Simulation summary

When PtS4Zr [P2/m] (biaxially strained by -1% in the (100) plane) is calculated with LDA, the hole mass (harmonic mean over directions) is 0.622 m_e.
We ran r2SCAN+D3(BJ) on C56H62Ge2 [P-1] and found that its hole mass (harmonic mean over directions) is 0.859 m_e.
We ran PBEsol on Cu2MgGeS2Te2 [C2] and found that its hole mass (harmonic mean over directions) is 0.246 m_e.
We ran TASK on 3R-CCl2Lu2 (-1% uniaxial deformation along [1-100]) and found that its hole mass (harmonic mean over directions) is 1.131 m_e.
When Ba2SrZr2HfO9 [P-3m1] is calculated with SCAN, the hole mass (harmonic mean over directions) is 1.263 m_e.
Experimentally, unstrained SiC (6H, P63mc) has a hole mass of 1 m_e (single overall value). We ran mBEEF on 87R-SiC [R3m] (+2.4% biaxial strain in the (0001) plane) (remark: doubtful: the result may have an error that comes from the set-up or the analysis) and found that its hole mass (harmonic mean over directions) is 0.509 m_e.
We ran PBEsol on InGaZnO4 [R3m] (+1.5% biaxial strain in the (10-10) plane, other dimensions held) (remark: doubtful) and found that its hole mass (harmonic mean over directions) is 0.994 m_e.
When GaAlBP3 [Cm] is calculated with MS0, the hole mass (harmonic mean over directions) is 0.319 m_e.
We ran rev-vdW-DF2 on SiTe [Cmc2_1] (+0.75% uniaxial deformation along [001]) (remark: doubtful) and found that its hole mass (harmonic mean over directions) is 0.347 m_e.
We ran rVV10 on C10H8Br2Cl2N2Pt [P-1] (remark: doubtful) and found that its hole mass (harmonic mean over directions) is 2.785 m_e.
We ran PBEsol on BH5Hg [C2/c] and found that its hole mass (harmonic mean over directions) is 0.642 m_e.
We ran r2SCAN+D3(BJ) on C4H9PO4S [Pc] (uniaxially strained by +3% along [001], zero transverse strain) and found that its hole mass (harmonic mean over directions) is 1.905 m_e, its energy relative to the unstrained cell is 0.626 meV/atom and its uniaxial stress, positive in tension is 0.625 GPa.
We ran r2SCAN+D4 on C5H4O3 [P21/c] (at 2 GPa) and found that its hole mass (harmonic mean over directions) is 6.705 m_e.
We ran rVV10 on C16H6Cl2N4 [P2_1/c] and found that its hole mass (harmonic mean over directions) is 2.938 m_e.
When C2H6Cd [P2_1/c] (2 GPa) is calculated with vdW-DF (remark: doubtful), the hole mass (harmonic mean over directions) is 2.309 m_e.
When Ag2CO3 [P21/m] (+2% uniaxial strain along [001]) is calculated with r2SCAN (remark: doubtful), the hole mass (harmonic mean over directions) is 1.139 m_e.
When HgS2TeZn2 [I-4m2] (3 GPa) is calculated with AM05, the hole mass (harmonic mean over directions) is 0.188 m_e.
When CaH3Rb [Pm-3m] is calculated with TPSS, the hole mass (harmonic mean over directions) is 1.749 m_e.
We ran rVV10 on C8H6Br4 [P-1] (remark: doubtful) and found that its hole mass (harmonic mean over directions) is 1.994 m_e.
We ran SCAN on BiO6Pb2Ta [C2/m] and found that its hole mass (harmonic mean over directions) is 0.470 m_e.
When KLiNb2Se6 [R3] is calculated with PBEsol (remark: doubtful), the hole mass (harmonic mean over directions) is 0.440 m_e.
We ran PBEsol on Zn3Mg3Se2Te4 [Cm] (on the lattice of Cd3Mg3Se2Te4) and found that its hole mass (harmonic mean over directions) is 0.293 m_e.
When ILaNiO6 [P312] is calculated with HISS (remark: doubtful), the hole mass (harmonic mean over directions) is 4.492 m_e.
We ran EV93 on SSeZr [Pmn2_1] and found that its hole mass (harmonic mean over directions) is 0.355 m_e.